formula, symmetry, case, method, average outward movement of the atoms coordinating the defect site [angstrom], displacement d_max of the most displaced host atom [angstrom]
Y3PdAl5, P31m, "neutral point defect Y_Al (9-fold site), 27-atom simulation cell", r²SCAN, 0.113, 0.153
RuAgO3, Pmmm, "neutral point defect V_Ag, 30-atom simulation cell", r²SCAN, 0.255, 0.277
Pb7Se4Te3, Immm, "neutral Se vacancy (site 1 of 2), 28-atom cell", r²SCAN, -0.057, 0.116
FeNiZn2, P4mm, "neutral Fe-on-Zn antisite (next to 4 Ni and 8 Zn), 32-atom cell", GGA-PBEsol, -0.033, 0.036